Simulation summary

Task: estimate the RPBE on rescaled r2SCAN geometries (VASP) result for Ta on Al's site at the antiphase boundary on (111) in Al₃Sc in Pm-3m (shift vector (1/2)[1-10], taking its bulk site as zero) (remark: not checked against measurements).
Answer: E_site at d = 1.1 Å from the fault center (neighbors: 8 Al, 4 Sc) -0.155 eV and E_site at d = 1.1 Å from the fault center (neighbors: 9 Al, 3 Sc) -1.210 eV

Q: What does HSE06 on r2SCAN geometries (VASP) give for interstitial Cu at the antiphase boundary on (110) in GaP in F-43m (after lateral slip from the ideal stacking, q = +1, E − E_bulk, with E_bulk at its most stable bulk site) (remark: not checked against measurements)?
A: The E_site at d = 1.6 Å from the fault center (neighbors: 3 P, 2 Ga) is 0.037 eV and the E_seg (4.9 Å from the fault midplane, coordinated by 4 P) is -0.023 eV.

Q: What does PBEsol on rescaled r2SCAN geometries (VASP) give for B on Al's site at the intrinsic stacking fault on (111) in AlP in F-43m (defect charge 0, its bulk site taken as zero) (remark: not checked against measurements)?
A: The site energy ΔE in a hexagonal (h) stacking environment, 0.4 Å from the centre of the planar defect towards the cation-terminated face is 0.022 eV, the E_site (hexagonal stacking, 2.8 Å from the fault midplane toward the anion face) is 0.047 eV and the relative energy of the site with local cubic stacking 3.6 Å from the fault midplane on the cation-face side is -0.016 eV.

Q: What does r2SCAN (VASP) give for the As vacancy at the coherent twin boundary on (111) in GaAs in F-43m (a rotation twin, charge +1, relative to its site in the bulk on the polar fault's lower-energy side) (remark: not checked against measurements; uncertain by about 0.005 eV from the potential step across the fault)?
A: The site energy ΔE in a hexagonal (h) stacking environment, 1.2 Å from the centre of the planar defect towards the cation-terminated face is -0.042 eV, the relative defect energy ΔE at a cubic (k) site 2.1 Å from the fault mid-plane towards the anion-polar face is -0.050 eV, the relative energy of the site with local cubic stacking 4.5 Å from the fault midplane on the cation-face side is -0.020 eV and the relative defect energy ΔE at a cubic (k) site 5.3 Å from the fault mid-plane towards the anion-polar face is -0.004 eV.

Task: estimate the RPBE on rescaled r2SCAN geometries (VASP) result for As on Au's site at the coherent twin boundary on (111) in Au in Fm-3m (with respect to the same site in the bulk) (remark: not checked against measurements).
Answer: relative energy of the site with local hexagonal stacking at a distance of 0.0 Å from the middle of the fault -0.025 eV and E_site at d = 2.4 Å from the fault center (cubic layer) -0.021 eV

Task: estimate the PBEsol on rescaled r2SCAN geometries (VASP) result for In on Si's site at the single Shockley stacking fault (3,1) on (0001) in SiC in P6₃mc (4H structure, stacking in Zhdanov notation toward the Si-polar face, net charge -1, ΔE = E(site) − E(bulk h site on the polar fault's lower-energy side)) (remark: not checked against measurements; uncertain by about 0.005 eV from the potential step across the fault).
Answer: relative defect energy ΔE at a cubic (k) site 0.9 Å from the fault mid-plane towards the anion-polar face 0.023 eV and site energy ΔE in a hexagonal (h) stacking environment, 1.6 Å from the centre of the planar defect towards the cation-terminated face -0.067 eV

Task: estimate the RPBE on rescaled r2SCAN geometries (VASP) result for Ca on Al's site at the intrinsic stacking fault on (111) in Al in Fm-3m (with respect to the same site in the bulk) (remark: not checked against measurements).
Answer: relative energy of the site with local hexagonal stacking at a distance of 1.2 Å from the middle of the fault -0.214 eV and E_site at d = 3.5 Å from the fault center (cubic layer) -0.118 eV

Task: estimate the HSE06 on r2SCAN geometries (VASP) result for interstitial Fe at the extrinsic stacking fault on (111) in Ge in Fd-3m (net charge 0, measured from its minimum-energy position in the bulk) (remark: not checked against measurements; the reference site may not be converged).
Answer: E_seg (0.5 Å from the fault midplane, coordinated by 4 Ge) -0.018 eV and E_seg (3.3 Å from the fault midplane, coordinated by 6 Ge) -0.040 eV

Q: What does HSE06 on r2SCAN geometries (VASP) give for Pb on Si's site at the I3 (T2) stacking fault on (0001) in Si in P6₃/mmc (defect charge 0, its bulk site taken as zero) (remark: not checked against measurements)?
A: The relative energy of the site with local hexagonal stacking at a distance of 1.2 Å from the middle of the fault is 0.004 eV and the E_site at d = 2.0 Å from the fault center (cubic layer) is 0.063 eV.

Q: What does r2SCAN (VASP) give for Zn on In's site at the intrinsic stacking fault on (111) in InSb in F-43m (charge q = -1, vs. the same site in the bulk on the polar fault's lower-energy side) (remark: not checked against measurements; uncertain by about 0.005 eV from the potential step across the fault)?
A: The site energy ΔE in a hexagonal (h) stacking environment, 0.5 Å from the centre of the planar defect towards the cation-terminated face is 0.040 eV, the E_site (hexagonal stacking, 3.3 Å from the fault midplane toward the anion face) is 0.022 eV, the relative energy of the site with local cubic stacking 4.3 Å from the fault midplane on the cation-face side is 0.017 eV and the relative defect energy ΔE at a cubic (k) site 7.1 Å from the fault mid-plane towards the anion-polar face is 0.001 eV.

Q: What does r2SCAN (VASP) give for Bi on P's site at the coherent twin boundary on (111) in BP in F-43m (a rotation twin, charge 0, relative to its site in the bulk) (remark: not checked against measurements)?
A: The site energy ΔE in a hexagonal (h) stacking environment, 1.0 Å from the centre of the planar defect towards the cation-terminated face is -0.174 eV, the relative defect energy ΔE at a cubic (k) site 1.6 Å from the fault mid-plane towards the anion-polar face is -0.035 eV, the relative energy of the site with local cubic stacking 3.6 Å from the fault midplane on the cation-face side is 0.013 eV, the relative defect energy ΔE at a cubic (k) site 4.3 Å from the fault mid-plane towards the anion-polar face is 0.004 eV and the relative defect energy ΔE at a cubic (k) site 6.9 Å from the fault mid-plane towards the anion-polar face is 0.002 eV.

Q: What does PBEsol on rescaled r2SCAN geometries (VASP) give for Y on Ga's site at the antiphase boundary on (110) in GaSb in F-43m (defect charge 0, its bulk site taken as zero) (remark: not checked against measurements)?
A: The E_site at d = 1.0 Å from the fault center (neighbors: 1 Ga, 3 Sb) is 0.546 eV and the E_seg (3.3 Å from the fault midplane, coordinated by 4 Sb) is -0.060 eV.

Q: What does HSE06 on r2SCAN geometries (VASP) give for As on In's site at the intrinsic stacking fault on (111) in InP in F-43m (defect charge 0, its bulk site taken as zero) (remark: not checked against measurements)?
A: The site energy ΔE in a hexagonal (h) stacking environment, 0.4 Å from the centre of the planar defect towards the cation-terminated face is -0.066 eV and the E_site (hexagonal stacking, 3.0 Å from the fault midplane toward the anion face) is -0.015 eV.

Task: estimate the PBEsol on rescaled r2SCAN geometries (VASP) result for Mg on Al's site at the intrinsic stacking fault on (111) in AlSb in F-43m (charge -1, relative to its site in the bulk on the polar fault's lower-energy side) (remark: not checked against measurements; uncertain by about 0.005 eV from the potential step across the fault).
Answer: site energy ΔE in a hexagonal (h) stacking environment, 0.5 Å from the centre of the planar defect towards the cation-terminated face -0.021 eV and E_site (hexagonal stacking, 3.1 Å from the fault midplane toward the anion face) -0.017 eV